When CaMgAl<sub>4</sub> (space group No. 216) is calculated with r2SCAN, for the best-conducting or the mean polarisation, the energy of the lowest plasmon for the best-conducting or the mean polarisation is 13.70 eV.
When AuGe<sub>2</sub>SbTe<sub>4</sub> (space group No. 65) is calculated with r2SCAN+rVV10, for the best-conducting or the mean polarisation (remark: above a zero of ε1 at 0.32 eV that is too damped to count), the energy of the lowest plasmon for the best-conducting or the mean polarisation is 16.74 eV.
When orthorhombic copper(II) sulfide (space group No. 63) is calculated with r2SCAN+rVV10, for the best-conducting or the mean polarisation, the energy of the lowest plasmon for the best-conducting or the mean polarisation is 1.83 eV.
When HfZrSiCl<sub>2</sub> (space group No. 156) is calculated with r2SCAN+rVV10, for the best-conducting or the mean polarisation, the energy of the lowest plasmon for the best-conducting or the mean polarisation is 5.23 eV.
We ran r2SCAN+rVV10, for the best-conducting or the mean polarisation on Cu3Te2Se (space group Cmcm) and found that its energy of the lowest plasmon for the best-conducting or the mean polarisation is 2.41 eV.
When rock-salt indium antimonide (space group No. 225) is calculated with r2SCAN+rVV10, for the best-conducting or the mean polarisation, the energy of the lowest plasmon for the best-conducting or the mean polarisation is 13.66 eV.
When CaPdAg (space group No. 62) is calculated with r2SCAN, for the best-conducting or the mean polarisation, the energy of the lowest plasmon for the best-conducting or the mean polarisation is 8.27 eV.
When CaMg<sub>7</sub>Pd (space group No. 149) is calculated with r2SCAN, for the best-conducting or the mean polarisation, the energy of the lowest plasmon for the best-conducting or the mean polarisation is 10.78 eV.
We ran r2SCAN, for the best-conducting or the mean polarisation on K<sub>2</sub>BaPt<sub>3</sub>P<sub>3</sub> (space group No. 187) (remark: above a zero of ε1 at 1.39 eV that is too damped to count) and found that its energy of the lowest plasmon for the best-conducting or the mean polarisation is 4.05 eV.
When Pd2IrTe6 (space group P-31m) is calculated with r2SCAN+rVV10, for the best-conducting or the mean polarisation (remark: above a zero of ε1 at 4.94 eV that is too damped to count), the energy of the lowest plasmon for the best-conducting or the mean polarisation is 19.22 eV.
We ran r2SCAN+rVV10, for the best-conducting or the mean polarisation on Na7InS3 (space group I4/mmm) and found that its energy of the lowest plasmon for the best-conducting or the mean polarisation is 2.24 eV.
When Mg<sub>3</sub>V<sub>2</sub>Al<sub>18</sub> (space group No. 227) is calculated with r2SCAN, for the best-conducting or the mean polarisation (remark: above a zero of ε1 at 0.50 eV that is too damped to count), the energy of the lowest plasmon for the best-conducting or the mean polarisation is 16.15 eV.